Calculated properties

compound & symmetry & case & theory & remark & result & experimental value \\
\hline
intermetallic Ti$_2$TaSn & #131 & -1% (001) biaxial strain & r²SCAN & - & volume 18 Å³ per atom & - \\
intermetallic NbCo$_2$Ir & #225 & with the lattice vectors of NbCo$_2$Al & r²SCAN & - & net magnetic moment 1.1 μB per atom & - \\
LaNiSb & P63/mmc & - & LDA & - & density of states within about 0.2 eV of the Fermi level 0.489 states/eV per atom & - \\
TiMnFe2 & P4/mmm & - & GGA-PBEsol & - & net magnetic moment 0.8 μB per atom & - \\
Pb3Sn3Se4Te2 & C2/m & +2.25% shear strain between [010] and [001] & r²SCAN & - & computed band gap 0.0 eV & - \\
BaAgGa6 & P4/mmm & - & SOGGA11 & doubtful & density of states within about 0.2 eV of the Fermi level 0.340 states/eV per atom & - \\
silver gallium telluride (AgGaTe$_2$) & #156 & - & GGA-PBEsol & - & density of states within about 0.2 eV of the Fermi level 0.399 states/eV per atom; mean Fermi velocity 5.155 10⁵ m/s & - \\
lithium ytterbium telluride (LiYbTe$_2$) & #166 & - & GGA-PBEsol & - & volume 27 Å³ per atom & - \\
intermetallic Hf$_4$AuIn$_3$ & #139 & - & r²SCAN & - & formation energy -0.3 eV per atom & - \\
intermetallic ZrCrIr$_6$ & #123 & - & GGA-PBEsol & - & net magnetic moment 0.1 μB per atom & - \\
intermetallic URhIn & #189 & +1.5% (0001) biaxial strain & PBEsol+SOC & - & net magnetic moment 0.5 μB per atom & - \\
strontium manganese tungsten oxide (SrMnWO$_6$) & #149 & - & r²SCAN & - & formation energy -2.6 eV per atom & - \\
SnPtS$_2$Se$_2$ & #6 & - & rev-vdW-DF2 & - & density 6.559 g/cm³; mean distance to the nearest neighbour 2.512 Å; lattice constant a 8.125 Å; lattice constant b 3.722 Å; lattice constant c 9.024 Å; β of the conventional cell 96.14 ° & - \\
NbTi3P2 & I4mm & - & r²SCAN+SOC & - & volume 15 Å³ per atom & - \\
indium bismuth selenide (InBiSe$_2$) & #160 & [1$\bar{1}$00] axis strained by +1.5%, remaining dimensions unchanged & TASK & - & computed smallest direct gap 0.823 eV & - \\
brannerite-type ZnV2O6 & C2/m & +3% biaxial strain in the (010) plane, other dimensions held & r²SCAN & doubtful & mean electron effective mass 1.93 electron masses & - \\
rock-salt TaC & #225 & - & AM05 & - & elastic constant C44 189.2 GPa; Poisson's ratio (Hill average) 0.224; longitudinal speed of sound in a polycrystal 6.740 km/s; transverse speed of sound in a polycrystal 4.021 km/s; elastic Debye temperature 597.3 K & C44 = 153 GPa (B1, single crystal, ultrasonics), Poisson's ratio = 0.24 (298 K), Debye temperature = 489 K (calorimetric, computed per mole of metal atoms only, low-temperature specific heat) \\
titanium platinum sulfide (Ti$_2$PtS$_6$) & #12 & at 6 GPa & r²SCAN+rVV10 & - & volume 18 Å³ per atom & - \\
PuIn3 & Pm-3m & - & SCAN+rVV10 & not the ground state & net magnetic moment 1.5 μB per atom & - \\
intermetallic MgCa & #221 & - & GGA-PBEsol & doubtful & mean Fermi velocity 5.308 10⁵ m/s; Poisson's ratio (Hill average) 0.256 & - \\
lanthanum molybdenum carbide (La$_2$Mo$_2$C$_3$) & #12 & +3% (100) biaxial strain & PBEsol+DMFT & - & largest lasting moment of a d shell in the paramagnet 0.098 μB; largest instantaneous moment of a d shell 1.740 μB; mass enhancement of the quasiparticles 1.065 & - \\
calcium gold phosphide (Ca$_2$Au$_3$P) & #166 & - & PET-OMat-S (machine-learned potential) & - & elastic constant C44 11.69 GPa; Poisson's ratio (Hill average) 0.401; longitudinal speed of sound in a polycrystal 3.323 km/s; transverse speed of sound in a polycrystal 1.351 km/s; elastic Debye temperature 165.8 K & - \\
Ta4Nb4Mo & I4/mmm & - & PBEsol+DMFT & - & largest lasting moment of a d shell in the paramagnet 0.131 μB; largest instantaneous moment of a d shell 1.734 μB; mass enhancement of the quasiparticles 1.068 & - \\
lead magnesium selenide (Pb$_2$MgSe$_3$) & #71 & +3% (001) biaxial strain & LDA & - & volume 26 Å³ per atom & - \\